Computed values

gaseous SiCl(CH3)3, 10 Pa in a N2 background of 100 Pa | unimolecular rate theory on ωB97M(2)//PBE0-D3(BJ) (remark: the same calculation in ωB97M-V missed its lab check on main-group rates; faster routes may be missing) | log10 of the total unimolecular decomposition rate constant in s⁻¹ at 100 °C, one-step channels: -30.2 | log10 of the total unimolecular decomposition rate constant in s⁻¹ at 200 °C, one-step channels: -20.9 | log10 of the total unimolecular decomposition rate constant in s⁻¹ at 300 °C, one-step channels: -14.8 | log10 of the total unimolecular decomposition rate constant in s⁻¹ at 400 °C, one-step channels: -10.6 | onset temperature of one-step unimolecular decomposition, criterion k_tot = 0.01 s⁻¹: 710 °C
Cu [Fm-3m], O trapped at a vacancy, vacancies in equilibrium, under 1 bar of O2, if no compound forms | r2SCAN+rVV10 on rescaled r2SCAN geometries (remark: not checked against measurements) | log10 of the oxygen solubility (atoms per host atom) at 100 °C: -7.7 | log10 of the oxygen solubility (atoms per host atom) at 400 °C: -5.7 | log10 of the oxygen solubility (atoms per host atom) at 800 °C: -4.8
RuAl [Pm-3m], under a constant hydrostatic pressure of 4 GPa, in tension along [111], other stresses relaxed, stress and strain counted from the hydrostatic state | r2SCAN meta-GGA (remark: run without spin, though a magnetic state lies lower at the highest stress) | tensile Cauchy stress σ at a strain of 1%: 3.39 GPa | tensile Cauchy stress σ at a strain of 2.5%: 7.90 GPa | tensile Cauchy stress σ at a strain of 5%: 14.1 GPa | tensile Cauchy stress σ at a strain of 7.5%: 18.9 GPa | tensile Cauchy stress σ at a strain of 10%: 22.4 GPa | tensile Cauchy stress σ at a strain of 12.5%: 24.8 GPa
pristine (100) surface of TiN, reaction [C6H6N]* + MoCp2H2 → H* + [C6H6N]MoH(C5H5)2 (MoCp2H2 = bis(cyclopentadienyl)dihydridomolybdenum) at a full inhibitor layer of aniline (bound by aniline → C6H6N* + ½ H2; 4.5 per nm²), surface cell area 1.78 nm², p = 10 Pa | transition-state theory on r2SCAN+rVV10 (remark: not checked against measurements; from a constrained structure, not a true saddle; its electronic state is in doubt; the final products' energy is unknown; with estimated vibrations) | log₁₀ of the net reaction rate per surface site (s⁻¹) at 150 °C, side reactions ignored: -54.4 | log₁₀ of the net reaction rate per surface site (s⁻¹) at 250 °C, side reactions ignored: -44.2 | log₁₀ of the net reaction rate per surface site (s⁻¹) at 350 °C, side reactions ignored: -37.2
an isolated pair of neutral Cd and Re atoms, lowest electronic state found, positive if the Re end is positive | scalar-relativistic r2SCAN | dipole moment at R = 2.6 Å: -1.05 D | dipole moment at R = 2.8 Å: -0.96 D
theta-Al2O3 [C2/m], N on O's site, charge +2, spin 1/2, on the O site with 3 Al at a mean 1.83 Å, about C1 symmetry, nucleus: Al with 4 O at 1.72 to 1.85 Å, 2.7 Å from the atom with the most spin | HSE06 hybrid DFT (remark: the isotropic part lacks core polarization) | ²⁷Al Fermi contact coupling A_iso: -4.14 MHz | axial part b of the aluminum-27 hyperfine interaction (A∥ = A_iso + 2b): 0.98 MHz
rutile TiO2, (101) film strained 50% of the way to the lattice of WO2, space group P1, the ideal rutile cell's axes | PBEsol on r2SCAN+rVV10 geometries (remark: this method missed its lab check; its symmetry isn't settled) | ε∞,aa: 6.78 | high-frequency relative permittivity ε∞ in the b direction: 6.96 | c-axis electronic dielectric constant: 8.66
amorphous SiO2 with 4.1 OH/nm², reaction O-H* + HfCl4 → O-HfCl3* + HCl at a full inhibitor layer of butyl(dimethylamino)dimethylsilane (bound by SiMe2(nBu)(NMe2) + H* → SiC6H15* + C2H7N; 2.1 per nm²), surface cell area 1.45 nm², p = 10 Pa | transition-state theory on ωB97M-V//r2SCAN+rVV10 (remark: not checked against measurements; an unconfirmed saddle; one patch of a glass that a learned potential made; the separated products may be too high; the slab has a lower form; with estimated vibrations) | log₁₀ of the net reaction rate per surface site (s⁻¹) at 150 °C, side reactions ignored: 0.2 | log₁₀ of the net reaction rate per surface site (s⁻¹) at 250 °C, side reactions ignored: 0.1 | log₁₀ of the net reaction rate per surface site (s⁻¹) at 350 °C, side reactions ignored: 0.0
one-atom-thick Cu film lattice-matched to Ru(0001) | DFT (PBEsol) (remark: the added element's arrangement is assumed) | workfunction: 4.70 eV
monoclinic ZrO2, O–Ge defect pair (O_i–Ge_Zr), charge -2, on the O site with 3 Zr at 2.05 to 2.16 Å, atom: Ge with 4 O at 1.80 to 1.84 Å, part of the defect | PBEsol ΔSCF on r2SCAN geometries (remark: such values missed their lab check) | Ge 2p XPS chemical shift vs. Ge on the Zr site (q = 0): 0.01 eV
Mo3Pd2N [P4132], r2SCAN structure | DFT (PBEsol) | Fermi velocity averaged over the Fermi surface: 2.23 ×10⁵ m/s
gaseous P(OMe), name: methoxophosphorus | ωB97M-V without VV10//ωB97X-D3(BJ) (remark: not checked against measurements) | average static electronic dipole polarizability: 6.82 Å³